DFT results

Crystal & System & Functional & Remark & (+1/0) charge transition level above the VBM of Si$_{0.5}$Ge$_{0.5}$ [eV] & (0/-1) charge transition level above the VBM of Si$_{0.5}$Ge$_{0.5}$ [eV] \\
\hline
interstitial hydrogen near the interface of SiO$_{2}$ with Si$_{0.5}$Ge$_{0.5}$(001) pseudomorphically strained to Si & 0.6 Å into the amorphous SiO2 from interface 1, bonded to 1 Si at charge +1, bonded to 1 Si at charge -1 & TASK & one site in one model; includes a wider rearrangement of the stack; its rebonding leaves an atom further out short of a bond; the same calculation in HSE06 missed its lab check & 0.09 & 0.63 \\